## Si(111), with one H on each top Si atom, etch step H2O2(g) → H2O (near the surface, with no covalent bond to it) + O (on its neighbour Si and the site's own Si), with the surface's Si-Si (the named bond) parted (the first reaction of H2O2 near the Si-Si back bond of (*Si)2SiF2; once the site has reacted with 1 HF), 1.15 nm² cell
HSE06-D3(BJ)//r2SCAN+rVV10 with a CCSD(T) cluster correction results
remark: r2SCAN+rVV10 missed its lab check on barriers; another bond may react more easily
activation barrier (from the adsorbed state): 0.74 eV
transition-state energy (relative to the separated reactants): 0.45 eV
reverse barrier: 5.94 eV
overall barrier (largest rise from any state to a later one): 0.74 eV

## β-Ga₂O₃(010), hydroxylated, terminal OH 5.8 nm⁻², bridging OH 5.8 nm⁻², reaction O-H* + Sn(tBu)(NMe2)3 → O-Sn(tBu)(NMe2)2* + HNMe2 (first ligand exchange), surface cell area 1.37 nm²
r2SCAN+rVV10 results
remark: this method missed its lab check on barriers; other bonds change too
activation barrier (from the adsorbed state): 0.12 eV
transition-state energy (relative to the separated reactants): -1.30 eV
reverse barrier (from the adsorbed products): 0.19 eV

## amorphous SiO₂ with an areal OH density of 4.1 groups/nm², reaction O-H* + O-W(NtBu)2(NMe2)* → (O)2W(NtBu)2* + HNMe2 (later ligand exchange; following O-H* + W(NtBu)2(NMe2)2 → O-W(NtBu)2(NMe2)* + HNMe2; the grafted W is bonded to one O of the surface), surface cell area 1.45 nm²
RPBE//r2SCAN+rVV10 results
remark: r2SCAN+rVV10 missed its lab check on barriers; may be largely strain; one patch of a glass that a learned potential made
activation barrier: 0.67 eV
reverse barrier (from the adsorbed products): 0.20 eV
overall barrier (largest rise from any state to a later one, desorption included): 0.67 eV

## amorphous Si₃N₄ with surface densities of 4.3 NH₂ and 4.3 NH per nm², reaction N-H* + B2H6 → N-B2H5* + H2, 1.16 nm² surface unit cell
optB88-vdW//r2SCAN+rVV10 results
remark: r2SCAN+rVV10 missed its lab check on barriers; a higher saddle may lie on the way; its edge-sharing tetrahedra may be unusually reactive; one patch of a glass that a learned potential made; other bonds change too; the saddle may be that of another motion; the slab has a lower form
activation barrier (from the adsorbed state): 1.94 eV
transition-state energy (relative to the separated reactants): 1.47 eV

## clean Mo(110), reaction Mo(NMe2)4 → C8H23MoN4* + H* (by C-H scission; Mo(NMe2)4 = tetrakis(dimethylamido)molybdenum) at a full inhibitor layer of aniline (bound by aniline → C6H6N* + ½ H2; 2.6 per nm²), less one molecule per cell,, 1.54 nm² surface unit cell
rev-vdW-DF2//r2SCAN+rVV10 results
remark: not checked against measurements; its electronic state is in doubt
activation barrier (from the adsorbed state): 0.60 eV

## I-covered Al(111) (3.6 I atoms per nm² on the terrace), etch step *AlI2 + *I → AlI3(g) (the Al is an adatom, and takes I from the terrace), surface unit cell of 1.10 nm²
r2SCAN+rVV10 results
remark: not checked against measurements; another form of the site takes a further ligand with no barrier
activation barrier: 0.01 eV
reverse barrier (from the adsorbed products): 0.33 eV
overall barrier (largest rise from any state to a later one, desorption included): 1.82 eV

## (111)-oriented germanium in which every top surface atom carries one H atom, etch step (*Ge)3GeF + HF(g) + H2O(g) → (*Ge)2GeF2 + *GeH + H2O(g) (HF breaking the Ge-Ge back bond, with H2O as the proton's relay), 1.25 nm² supercell
rev-vdW-DF2//r2SCAN+rVV10 results
remark: r2SCAN+rVV10 missed its lab check on barriers
activation barrier (from the adsorbed state): 2.16 eV
transition-state energy (relative to the separated reactants): 1.25 eV
reverse barrier (from the adsorbed products): 1.18 eV

## clean Cu(111), reaction Mo(MeCp)(CO)2(NO) → O* + C8H7MoNO2* (Mo(MeCp)(CO)2(NO) = dicarbonyl(methylcyclopentadienyl)(nitrosyl)molybdenum), 0.88 nm² surface unit cell
RPBE//r2SCAN+rVV10 results
remark: r2SCAN+rVV10 missed its lab check on barriers
activation barrier (from the adsorbed state): 1.20 eV
transition-state energy (relative to the separated reactants): 2.39 eV